crystal	symmetry	system	method	remark	result
α-quartz SiO2(0001) with 9.7 geminal silanols per nm²	-	surface O atom (bonded to Si; accepting an H bond from N, accepting an H bond from O; level with the adsorbate-free surface's top heavy atom) beside reacted HNEtMe (turned into C3H10N (with H from the slab, with no bond to the surface)), coverage 0.70 per nm²	r²SCAN on r²SCAN+rVV10 geometries	other products may be lower	Q_Bader of O (ground state) -1.50 e; QTAIM charge of O in the presence of the core hole, including the hole's charge -0.84 e
gas-phase dissociative electron attachment e⁻ + CH3CHFCH3 → iPr⁻ + F	-	parent molecule: 2-fluoropropane	CCSD(T)//ωB97X-D3(BJ)	not checked against measurements	Eth (thermochemical, 0 K) 5.12 eV
clean silicon (001) 2×1 surface with one germanium atom in the nearest like top-layer site not bonded to the site	-	reaction SiH3CH3(g) → SiH2CH3* + H* (dissociative adsorption) at the two atoms of one dimer (bare Si and bare Si), 2.36 nm² cell	transition-state theory on r²SCAN+rVV10	this method missed its lab check on barriers	log10(k/s⁻¹) from the adsorbed state at 800 °C 10.8; log10(k/s⁻¹) from the adsorbed state at 1000 °C 11.1
dissociative (e,2e) reaction of gas-phase MoHCl3 leading to neutral MoCl3 and the H⁺ ion	-	-	ωB97M-V//ωB97X-D3(BJ)	not checked against measurements	Eth (thermochemical, 0 K) 15.81 eV
gas-phase reaction Hf(MeCp)2Me(OMe) + NH3 → Hf(MeCp)2Me(NH2) + MeOH	-	-	transition-state theory on r²SCAN-D4//ωB97M-V	not checked against measurements; the barrier from the reactants' complex may be much higher	log10 of the pseudo-first-order rate constant in s⁻¹ at 100 Pa of co-reactant and 200 °C -7.5; log10 of the pseudo-first-order rate constant in s⁻¹ at 100 Pa of co-reactant and 300 °C -6.0; log10 of the pseudo-first-order rate constant in s⁻¹ at 100 Pa of co-reactant and 400 °C -4.9
OH adsorbed on Si(100)-(2×1), with one H on each dimer atom	-	coverage 0.85 per nm², intact	HSE06-D3//r²SCAN+rVV10	not checked against measurements; a bond of the surface opens	binding energy to the surface (negative if bound) -2.49 eV
the aqueous equilibrium [Ba(H2O)9]²⁺ + C2H3O2⁻ ⇌ [Ba(C2H3O2)(H2O)7]⁺ + 2 H2O	-	ligand, in any protonation state: acetate	PBE0-D3(BJ)/SMD//B3LYP-D4 with no outer waters	the same calculation in ωB97M-V/SMD missed its lab check; the method's mean absolute error on like measurements is 8.8 log units	binding constant expressed as log10 K at 25 °C 3.9
hafnon (hafnium silicate)	-	vacant O site paired with a vacant O site, charge -1, spin 1/2, about C1 symmetry, nucleus: O with 1 Si at 1.70 Å and 2 Hf at 2.08 to 2.22 Å, 4.08 Å from the atom with the most spin	DD-PBE0 on HSE06 geometries	this charge is never the stable one	¹⁷O hyperfine coupling (Axx + Ayy + Azz)/3 -15.5 MHz; anisotropic ¹⁷O hyperfine coupling constant b (A∥ = a + 2b) -1.98 MHz; integrated spin magnetization in the atom's Voronoi volume 0.017 electrons
β-Si3N4(0001) with 6.0 NH2/nm² and 6.0 NH/nm²	-	band of the antisymmetric Si-N stretch of NH bonded to two Si (mixed with the bend of NH bonded to two Si; motion of the slab's own bonds; 9 modes per cell), 1.5 nm² cell	PBEsol	not checked against measurements	absolute IR intensity A per cell (E-field perpendicular to the surface) 30 km/mol
Cl_O in low-density a-InGaZnO4 (5.24 g/cm³)	-	-	HSE06	a learned potential made the glass; not checked against measurements	standard deviation across sites of the reaction energy ΔE for V_O (q = 0) + ½Cl2 → filled vacancy (q = +1) at EF = E_CBM 0.49 eV; standard deviation across sites of the reaction energy ΔE for V_O (q = +2) + ½Cl2 → filled vacancy (q = +1) at EF = E_CBM 0.53 eV
ruthenium aluminide (RuAl)	No. 221	Al-site F	RPBE	not checked against measurements	defect formation energy relative to the lowest-energy F site at the Ru-rich limit where a native defect becomes spontaneous 1.45 eV; defect formation energy relative to the lowest-energy F site at the Al-rich limit where a native defect becomes spontaneous 3.53 eV; formation energy relative to the most stable F site, at the midpoint of the chemical potential range 2.49 eV
the gas-phase reaction TaF5 + NH3 → TaF4(NH2) + HF	-	-	ωB97M(2)//PBE0-D3(BJ)	not checked against measurements; the saddle lies below the separated products; the barrier from the reactants' complex may be much higher	apparent enthalpy barrier of the single step at 298 K, relative to infinitely separated reactants 41.8 kJ mol⁻¹
the reaction BH3* + Cl* → BH2* + HCl* on Mo(321)	-	-	optB88-vdW//rev-vdW-DF2	the same calculation in rev-vdW-DF2 missed its lab check; the barrier may be too low, as DFT didn't follow the whole path	activation barrier with respect to the separately adsorbed reactants 2.86 eV
a free-standing (-111) film of 6 cation layers cut from monoclinic (P21/c) HfO2	-	bare, doped with 1 Ta for Hf and 1 N for O per 44 Å² cell, dopants in the outermost cation layer	PBEsol on r²SCAN+rVV10 geometries	not checked against measurements	solution energy (taking up monoclinic TaON and giving off monoclinic HfO2) 0.078 eV per Ta; E_vac offset change vs. undoped film (dopant-side face − far face) -0.25 eV
an isolated pair of neutral V and Ag atoms	-	lowest electronic state found, classical scattering by the repulsive part of the potential, by centre-of-mass energy	scalar-relativistic ωB97M-V	not checked against measurements	momentum transfer cross-section σmt at a collision energy of 100 eV 4.04 Å²; momentum transfer cross-section σmt at a collision energy of 300 eV 2.50 Å²; momentum transfer cross-section σmt at a collision energy of 1000 eV 1.38 Å²; momentum transfer cross-section σmt at a collision energy of 3000 eV 0.721 Å²
unsupported 8-cation-layer ZrO2 (110) slab cleaved from the tetragonal P42/nmc phase	-	indexed on a 3.6 × 3.6 × 5.2 Å cell, in-plane lattice relaxed, with areas as cut, bare	HSE06 on r²SCAN+rVV10 geometries	not checked against measurements; the k-mesh can miss a band edge	VBM depth below the mean vacuum level of the two faces 8.36 eV; depth of the conduction band minimum below the vacuum level, averaged over both faces 3.42 eV; computed energy gap (counting any surface states) 4.94 eV
the gas-phase reaction Hf(CH3)2Cp2 + cyclo[NHSiH2NHSiH2] → Hf(NHSiH2NHSiH2CH3)(CH3)Cp2	-	second reactant: a molecular model of a silazane ring of two Si; surface modeled: silicon nitride	ωB97M-V//ωB97X-D3(BJ)	-	κ_Eck at 100 °C for the highest-lying TS 1; κ_Eck at 200 °C for the highest-lying TS 1; κ_Eck at 300 °C for the highest-lying TS 1; κ_Eck at 400 °C for the highest-lying TS 1
reaction 3/2 MoSi2(s) + MoOCl4(g) → 1/2 Mo5Si3(s) + 1/2 SiO2(s) + SiCl4(g)	-	-	rev-vdW-DF2	this method missed its lab check, putting depositions too far uphill	electronic energy change of the reaction, ΔE -3.50 eV; ΔrG at 200 °C, pi = 1 bar for every gas -3.35 eV; ΔrG at 300 °C, pi = 1 bar for every gas -3.32 eV; ΔrG at 400 °C, pi = 1 bar for every gas -3.30 eV
reaction Ru(PhEt)(chd)(g) + 5/2 CH3OH(g) → Ru(s) + 7 C2H4(g) + 5/2 CO(g)	-	PhEt: ethylbenzene, chd: 1,3-cyclohexadiene	ωB97M(2) with measured sublimation enthalpies	the same calculation in ωB97M-V missed its lab check	ΔH(298 K) of reaction 4.79 eV
HfAl	Cmcm	jump of one host Hf atom into a neighboring Hf vacancy, 4.27 Å jump with fractional vector 0, 0, 1	r²SCAN + a wind-force scattering model	this method missed its lab check; another atom leaves its site on the way; its sign is often wrong in transition metals	K (= Z*w·ρ, j ∥ jump direction, negative along the electron flow) -400 micro-ohm cm
clean Ge(001)-2x1	-	reaction Si2H6(g) → Si2H5* + H* (dissociative adsorption; Si2H5 goes to the Ge atom and H to the Ga atom) at the two atoms of one dimer (bare Ge and bare Ga), 2.56 nm² cell	r²SCAN+rVV10	-	R(Si-Ge) in the transition-state geometry, new bond 2.79 Å; R(H-Ga) in the transition-state geometry, new bond 1.71 Å; TS bond length of the Si–H bond that is cleaved 1.69 Å; lower bound on the magnitude of the imaginary frequency at the transition state 195 cm^-1
amorphous Ga2O3	-	Ga atom (bonded to 5 O; 2.92 Å from the defect) at interstitial H (charge -1; as H on metal; nearest metals Ga at 1.5 Å, Ga at 2.7 Å, Ga at 2.9 Å, Ga at 3.1 Å and Ga at 3.4 Å)	r²SCAN	such values missed their lab check; a learned potential made the glass; usually not the lowest form at this charge	NQCC C_Q for Ga-71 22.3 MHz; asymmetry parameter of the nuclear quadrupole interaction 0.37
monoclinic hafnium oxide	No. 14	O-site F, threefold O site, charge +1, no free-carrier scattering, 1e20 defects/cm³, averaged over directions	r²SCAN + T-matrix and Boltzmann transport	this method missed its lab check on dopants that give free carriers; the defect's scattering is probably a little low; the host's anharmonic force constants fit less well than usual	lattice thermal conductivity reduction at 300 K 3.9 %; increase in inverse thermal conductivity at 300 K 3.1 m K/kW
clean tungsten (110) surface	-	reaction MoF6 → MoF5* + F* at a full inhibitor layer of pyridine (bound by pyridine → C5H4N* + ½ H2; 4.7 per nm²), less one molecule per cell,, 1.48 nm² cell, gas at 10 Pa	transition-state theory on rev-vdW-DF2//r²SCAN+rVV10	not checked against measurements; from a constrained structure, not a true saddle; the inhibitors move aside, over an unknown barrier; the rate leaves out the wait in a deeper state, so may be far too fast; the top may be a constrained point on the way into the layer; with estimated vibrations	log10 of the backward rate constant (s⁻¹) at 400 °C 3.7; log10 of the reactive sticking probability at 400 °C 0.0